* Hf9V11Si10 [P4], (102) surface: r²SCAN γ_surf 2.76 J m-2
* B2 IrAl, (2 2 1) surface: r²SCAN γ_surf 2.42 J m-2